formula, symmetry, method, result
monoclinic Cu13Al2SnS16 (copper aluminum tin sulfide), "Cm, #8", r2SCAN, density 4.42 g/cm³; energy above competing phases 104 meV/atom; cohesive energy 3.78 eV/atom; states at Fermi level 0.16 per eV per atom
monoclinic Zn(OH)2·H2O, "Cc, #9", HSE06, calculated band gap 5.4 eV